{"formula": "a-InGaZnO4 (low density, 5.24 g/cc)", "case": "Zn atom (bonded to 4 O; 3.59 Å from the defect) at an O vacancy with one H 2.3 Å away (charge +1; as H on metal; the missing O was bonded to 1 In, 1 Ga and 1 Zn; the metals nearest to the vacant site are In at 2.1 Å, Zn at 2.4 Å, Ga at 3.3 Å, In at 3.5 Å and Zn at 3.7 Å)", "xc": "r2SCAN meta-GGA", "remark": "not checked against measurements; a learned potential made the glass; includes a lasting rearrangement of the glass; without the cell's charged background, about 0.2 eV higher per unit of positive charge; with the core hole its sign may differ", "initial-state Zn 1s core-level shift (CLS) from the mean Zn binding energy in the defect-free film [eV]": 0.01, "initial-state Zn 1s core-level binding energy shift relative to the same atom in the defect-free structure [eV]": -0.04}
{"formula": "amorphous In-Ga-Zn oxide (In:Ga:Zn = 1:3:2)", "case": "Zn atom (bonded to 4 O; 3.48 Å from the defect) at interstitial H (charge +1; as a hydroxyl; nearest metals Zn at 2.3 Å, Ga at 2.3 Å, Zn at 2.8 Å, Ga at 2.9 Å and Ga at 3.0 Å)", "xc": "r2SCAN meta-GGA", "remark": "not checked against measurements; a learned potential made the glass; includes a lasting rearrangement of the glass; without the cell's charged background, about 0.2 eV higher per unit of positive charge; with the core hole its sign may differ", "initial-state Zn 1s core-level shift (CLS) from the mean Zn binding energy in the defect-free film [eV]": 0.20, "initial-state Zn 1s core-level binding energy shift relative to the same atom in the defect-free structure [eV]": 0.11}
{"formula": "a-InZnO (In:Zn = 1:1)", "case": "Zn atom (bonded to 4 O; 3.69 Å from the defect) at an O vacancy with one H 2.2 Å away (charge -1; as H on metal; the missing O was bonded to 2 In and 1 Zn; the metals nearest to the vacant site are In at 1.6 Å, In at 1.8 Å, Zn at 2.3 Å, In at 3.2 Å and In at 3.3 Å)", "xc": "r2SCAN meta-GGA", "remark": "not checked against measurements; a learned potential made the glass; the structure isn't a minimum in HSE06; it may ionize in a larger cell; metals trap two of the electrons, and in HSE06 such forms are almost never as stable as charge +1; without the cell's charged background, about 0.2 eV higher per unit of positive charge; with the core hole its sign may differ", "initial-state Zn 1s core-level shift (CLS) from the mean Zn binding energy in the defect-free film [eV]": 0.07, "initial-state Zn 1s core-level binding energy shift relative to the same atom in the defect-free structure [eV]": 0.11}
{"formula": "amorphous 1:1:4 indium-gallium-zinc oxide", "case": "Zn atom (bonded to 4 O; 3.92 Å from the defect) at an O vacancy (charge 0; the missing O was bonded to 3 Zn; nearest metals Zn at 1.6 Å, Zn at 1.7 Å, Zn at 2.1 Å, Zn at 3.0 Å and Zn at 3.0 Å)", "xc": "r2SCAN meta-GGA", "remark": "not checked against measurements; a learned potential made the glass; with the core hole its sign may differ", "initial-state Zn 1s core-level shift (CLS) from the mean Zn binding energy in the defect-free film [eV]": -0.25, "initial-state Zn 1s core-level binding energy shift relative to the same atom in the defect-free structure [eV]": 0.04}
{"formula": "amorphous 1:4:1 indium-gallium-zinc oxide", "case": "Zn atom (bonded to 4 O; 2.67 Å from the defect) at interstitial H (charge -1; as a hydroxyl; nearest metals Zn at 2.4 Å, Ga at 2.5 Å, In at 2.6 Å, Zn at 2.7 Å and Zn at 2.7 Å)", "xc": "r2SCAN meta-GGA", "remark": "not checked against measurements; a learned potential made the glass; it may ionize in a larger cell; metals trap two of the electrons, and in HSE06 such forms are almost never as stable as charge +1; without the cell's charged background, about 0.2 eV higher per unit of positive charge; with the core hole its sign may differ", "initial-state Zn 1s core-level shift (CLS) from the mean Zn binding energy in the defect-free film [eV]": 0.07, "initial-state Zn 1s core-level binding energy shift relative to the same atom in the defect-free structure [eV]": -0.21}
{"formula": "amorphous 2:1:2 indium-gallium-zinc oxide", "case": "Zn atom (bonded to 4 O; 2.95 Å from the defect) at interstitial H (charge +1; as a hydroxyl; nearest metals Ga at 2.4 Å, Zn at 2.4 Å, Ga at 2.9 Å, Zn at 3.0 Å and In at 3.3 Å)", "xc": "r2SCAN meta-GGA", "remark": "not checked against measurements; a learned potential made the glass; without the cell's charged background, about 0.2 eV higher per unit of positive charge; with the core hole its sign may differ", "initial-state Zn 1s core-level shift (CLS) from the mean Zn binding energy in the defect-free film [eV]": 0.60, "initial-state Zn 1s core-level binding energy shift relative to the same atom in the defect-free structure [eV]": -0.13}
{"formula": "amorphous Ga-Zn oxide (Ga:Zn = 1:2)", "case": "Zn atom (bonded to 4 O; 3.54 Å from the defect) at an O vacancy (charge +2; the missing O was bonded to 1 Ga and 3 Zn; nearest metals Ga at 1.8 Å, Zn at 2.2 Å, Zn at 2.3 Å, Zn at 2.3 Å and Zn at 3.1 Å)", "xc": "r2SCAN meta-GGA", "remark": "not checked against measurements; a learned potential made the glass; without the cell's charged background, about 0.2 eV higher per unit of positive charge; with the core hole its sign may differ", "initial-state Zn 1s core-level shift (CLS) from the mean Zn binding energy in the defect-free film [eV]": 0.14, "initial-state Zn 1s core-level binding energy shift relative to the same atom in the defect-free structure [eV]": 0.09}
{"formula": "amorphous In-Ga-Zn oxide (In:Ga:Zn = 1:3:6)", "case": "Zn atom (bonded to 4 O; 1.91 Å from the defect) at an O vacancy with one H 3.6 Å away (charge -1; as H on metal; the missing O was bonded to 4 Zn; the metals nearest to the vacant site are Zn at 1.6 Å, In at 1.6 Å, Zn at 1.9 Å, Zn at 3.3 Å and Zn at 3.5 Å)", "xc": "r2SCAN meta-GGA", "remark": "not checked against measurements; a learned potential made the glass; metals trap two of the electrons, and in HSE06 such forms are almost never as stable as charge +1; without the cell's charged background, about 0.2 eV higher per unit of positive charge; with the core hole its sign may differ", "initial-state Zn 1s core-level shift (CLS) from the mean Zn binding energy in the defect-free film [eV]": 0.21, "initial-state Zn 1s core-level binding energy shift relative to the same atom in the defect-free structure [eV]": 0.63}